Simulation summary

crystal	space group	case	theory	remark	result
In-Ga-Zn oxide (amorphous, 3:1:1 metal atomic ratio)	-	In atom (bonded to 6 O; 3.88 Å from the defect) at an O vacancy holding one H (charge -1; as H on metal; the missing O was bonded to 2 In and 2 Zn; nearest metals Zn at 1.7 Å, In at 1.9 Å, Zn at 2.2 Å, In at 2.4 Å and Zn at 3.3 Å)	DFT (r2SCAN)	not checked against measurements; a learned potential made the glass; it may ionize in a larger cell; metals trap two of the electrons, and in HSE06 such forms are almost never as stable as charge +1; without the cell's charged background, about 0.2 eV higher per unit of positive charge; with the core hole its sign may differ	In 1s binding energy shift without final-state effects, relative to the In average in the defect-free film 0.21 eV; In 1s binding energy shift without final-state effects, relative to the same atom in the absence of the defect -0.09 eV
solid Re(C10H8N)(CO)3 (C10H8N has SMILES C1=C[N-]C(=C2C=CC=C2)C=C1)	-	molecular solid crystallizing in P21/c, primitive cell containing 4 formula units	PBE0-D4//rev-vdW-DF2	the same calculation in rev-vdW-DF2 missed its lab check on differences between like compounds; melting and decomposition are ignored; this method overstates metal-organics' vapor pressures, on average over tenfold; a very soft mode may overstate the entropy and pressure	log₁₀(P_sat/Pa) at 25 °C -1.7; log₁₀(P_sat/Pa) at 50 °C -0.2; log₁₀(P_sat/Pa) at 100 °C 2.2; log₁₀(P_sat/Pa) at 150 °C 4.0; equilibrium sublimation temperature at p = 1 Torr 372 K
the reaction Ti(CH3)Cl3* → Ti(CH3)Cl2* + Cl* on Al-terminated Al3Ti(110) precovered with 17.1 Al per nm²	-	1.4 nm² cell	rev-vdW-DF2	this method missed its lab check on clean surfaces' barriers; DFT didn't follow the whole path	ETS − EIS, with the adsorbed reactant as initial state 0.14 eV; transition-state energy relative to the gas-phase reactant -0.33 eV
one Pb atom on free-standing monolayer 1H-MoTe2 with O in place of one Te of the upper face	-	where it lands from below	r2SCAN+rVV10	this method missed its lab check	Δz from the sheet mid-plane (positive upward) -4.61 Å
amorphous Ga-Zn oxide (Ga:Zn = 5:1)	-	O atom (bonded to 2 Ga and 1 Zn; 2.62 Å from the defect) at an O vacancy (charge +2; the missing O was bonded to 3 Ga and 1 Zn; nearest metals Ga at 1.9 Å, Ga at 2.3 Å, Zn at 2.5 Å, Ga at 2.8 Å and Ga at 3.0 Å)	HSE06 on r2SCAN geometries	such values missed their lab check; a learned potential made the glass; includes a lasting rearrangement of the glass	NQCC C_Q for ¹⁷O 4.79 MHz
H2 on the (0001) face of ruthenium precovered by N,N′-dimethylacetamidinate at 3.1 per nm²	-	1.59 nm² cell, Me-amd: N,N'-dimethylacetamidinate	optB88-vdW//rev-vdW-DF2	the same calculation in rev-vdW-DF2 missed its lab check on clean surfaces; an adsorbed state may be short-lived	adsorption energy E_ads (negative = bound) -0.25 eV
tetragonal SrTiO3(001) with TiO2 termination, initially bare, after exchange of 0.8 O/nm², each for 2 Cl	-	reaction O(surface) + 2 HCl(g) → 2 Cl(surface) + H2O(g), surface unit cell of 1.21 nm²	HSE06//r2SCAN+rVV10	not checked against measurements	coverage-averaged reaction energy, 0 → this coverage -1.94 eV
sinoite (disilicon dinitride oxide)	-	O_N, spin magnetic moments of 0 and 1 μB in charge states +1 and 0, respectively	hybrid DFT (HSE06)	one charge is never the lowest (negative U); one vibration describes it poorly; such values missed their lab check	Huang–Rhys factor on the q = +1 potential energy surface, starting from the q = 0 structure 48; effective phonon energy at charge +1, +1/0 configuration coordinate 59 meV; effective phonon energy at charge 0, +1/0 configuration coordinate 45 meV; spectral width of the emission at T = 0 K (h⁺ capture, initial q = 0) 0.62 eV
Si-N bond breaking by OH⁻(aq) in SiBN modeled as a SiF3-NHBH2 cluster	-	3 additional explicit H₂O, etchant at 1 mol L⁻¹, associative reaction path	DLPNO-CCSD(T)/CBS//B3LYP-D4 plus ωB97M-V/SMD solvation	this method missed its lab check; the change with temperature is unreliable; ωB97M-V's Si-N barriers are far below those from measured etch rates	log10 of the per-bond transition state theory rate in s⁻¹ at 80 °C in 1 M etchant -2.2
O vacancy near the interface of Hf0.5Zr0.5O2 on SiO2 on Si(001)	-	0.1 Å into the amorphous Hf0.5Zr0.5O2 from interface 2, the first interface of SiO2 with Hf0.5Zr0.5O2, at a site bonded to 1 Si + 2 Zr, Fermi level at the VBM of Si, against O2 molecules	hybrid DFT (HSE06)	one site in one model; the defect moves or rebonds away from this site; includes a wider rearrangement of the stack; a lower state of another sort isn't counted; a lower structure may be missing; not checked against measurements	defect formation energy in charge state +2 3.93 eV
clean Si0.5Ge0.5(001)-2×1	-	band of the wag of SiH2 bonded to C and Si (mixed with the Si-C stretch of CH3 bonded to Si; rock of CH3 bonded to Si; one mode per cell) at the reacting site after the step SiH3CH3(g) → SiH2CH3* + H* (at the two atoms of one dimer (bare Si and bare Si)), 2.5 nm² cell	r2SCAN+rVV10	the product may have lower forms	ω_harm 686 cm⁻¹; harmonic vibrational frequency upon H-to-D isotopic substitution 509 cm⁻¹
rhombohedral lithium niobate	R3c	Fe_Li	r2SCAN with HSE06 band edges	less sure for a partly filled d or f shell; a lower state may be missing; the carriers may be the host's own; a charge may not be stable; the host's gap is unsure; this method missed its lab check	(5+/4+) transition level above the valence band 0.64 eV; (5+/4+) transition level below the conduction band 4.40 eV
rhombohedral perovskite lanthanum aluminate	-	Bi_La	hybrid DFT (HSE06)	a further charge may be stable	highest thermodynamically stable charge state 0.00 e; lower limit of the stable charge states -2 e
α-cristobalite SiO2(101) slab with 4.9 single Si–OH groups per square nanometer of surface	-	reaction Zn-O-H* + Sn(NMe2)4 → Zn-O-Sn(NMe2)3* + HNMe2 (next cycle's ligand exchange; following O-H* + ZnMe2 → O-ZnMe* + CH4 and then O-ZnMe* + H2O → O-Zn(OH)* + CH4; the grafted Zn is bonded to one O and one OH of the surface), 1.63 nm² surface cell	r2SCAN+rVV10	-	slab HOMO energy vs. vacuum after reaction (any gas-phase product removed) -4.96 eV; slab LUMO energy relative to vacuum after the reaction step (any gaseous product removed) -1.47 eV; post-step minus pre-step surface dipole moment per cell (outward positive, any released gas excluded) 0.95 e Å
the first intermediate in the aqueous cleavage of the Si-Ge bond of SiH(GeH3)2-GeH3 (a cluster model of SiGe) by F⁻ with NH4⁺	-	3 further explicit waters, etchant at 1 mol/L, its parts already together, associative path; at this point: adduct	ωB97M-V/SMD//B3LYP-D4	-	Si-Ge Wiberg bond order (bond to the leaving group) 0.95; intrinsic atomic orbital (IAO) charge on the Si center 0.50 e; IAO charge q(Ge) of the leaving atom 0.18 e; Wiberg bond index of the newly formed Si–F bond 0.30
uncovered (111) face of aluminum	-	band of the Al-C stretch of CH3 bonded to Al (one mode per cell) at the reacting site after the step SiMe3* → SiMe2* + Me* (earlier: SiMe3(NMe2) dissociates at its bond to NMe2), 1.1 nm² supercell	DFT (PBEsol)	the product may have lower forms	average bond length for the stretching mode 1.987 Å